Computed values

## beta-BeO
PBEsol results
median of the energy distribution of optical transitions: 13.66 eV

## Nb2Co3Cu (No. 166)
r2SCAN+rVV10 results
remark: doubtful: a missing or small moment may come from starting with too little spin, or none
mean density of states in a window of roughly ±0.4 eV centred on EF: 1.323 states/eV per atom

## BaNbRhAs2 (No. 119), (100) face, slab thickness = 8.2 Å
WC results
mean density of states in a window of roughly ±0.2 eV centred on EF: 0.730 states/eV per atom

## Mg2Au9 (No. 12), (001) face, slab thickness = 18.7 Å
r2SCAN results
surface energy per unit area: 1.1 J/m2